Computed values

Crystal & System & Functional & Remark & F–Ru bond length, the shortest bond of the F atom [Å] & Bader effective charge of the F atom (negative = electrons gained) [e] \\
\hline
F_i in a stack of amorphous SiO$_{2}$ between Ru(0001) electrodes at 1.1 excess O per square nanometre & 3.5 Å inside the electrode from interface 2, 10.5×10¹³ per cm² & r2SCAN & one site in one model & 1.97 & -0.70 \\